DFT results

* Ba4Pd3Au (Pmm2): r2SCAN energy of formation -0.64 eV per atom
* ZrCoZn₁₁ (C2/m, no. 12): r2SCAN energy of formation -0.14 eV per atom
* Ba₁₂Ag₆N (R3̄, no. 148): r2SCAN energy of formation -0.21 eV per atom
* Sr₂NiZn₆Ga (R3̄m, no. 166): r2SCAN energy of formation -0.25 eV per atom
* Y₃Ga₈ (C2/m, no. 12): r2SCAN energy of formation -0.64 eV per atom
* Rb₂AgGdF₆ (Fm3̄m, no. 225): r2SCAN energy of formation -3.12 eV per atom
* Hf3TiCr8 (P3m1): r2SCAN energy of formation 0.11 eV per atom
* PrPm₂N₃ (P3̄m1, no. 164): r2SCAN energy of formation -1.61 eV per atom
* Cs₂NaCrAs₂ (Ibam, no. 72): r2SCAN+rVV10 energy of formation -0.54 eV per atom
* C4H12O3Si (P21/c): r2SCAN+rVV10 energy of formation -0.42 eV per atom
* CuScHfSe₄ (Imma, no. 74): r2SCAN energy of formation -1.41 eV per atom
* Na3BaSr2Sb2As (Amm2): r2SCAN+rVV10 energy of formation -1.04 eV per atom
* AuSb₂Te (R3̄m, no. 166): r2SCAN+rVV10 energy of formation -0.03 eV per atom
* Rb₃SrPu₂O₉ (Cm, no. 8): r2SCAN+U energy of formation -2.48 eV per atom
* Ba₅NiAg (C2/c, no. 15): r2SCAN energy of formation -0.01 eV per atom
* Hf₂ZrCo₄As₄ (Pm, no. 6): r2SCAN energy of formation -0.65 eV per atom
* BaSr₂BiN (P4/mmm, no. 123): r2SCAN+rVV10 energy of formation -1.06 eV per atom
* ordered CoIn₀.₂Al₀.₈ (P4/mmm, no. 123): r2SCAN energy of formation -0.37 eV per atom
* MgNiB₄ (Pbam, no. 55): r2SCAN energy of formation -0.18 eV per atom
* Yb₇Ni₄Sn₁₃ (P4/m, no. 83): r2SCAN energy of formation -0.56 eV per atom
* BaIn₄Ga₃ (P4/mmm, no. 123): r2SCAN energy of formation -0.32 eV per atom
* MnRhS₄ (P2₁/c, no. 14): r2SCAN energy of formation -0.58 eV per atom
* Pb₃Mn₅V₂O₁₆ (P3̄m1, no. 164): r2SCAN+U energy of formation -2.00 eV per atom
* Cs₃AcU₂Te₆ (C2/m, no. 12): r2SCAN+rVV10 energy of formation -1.43 eV per atom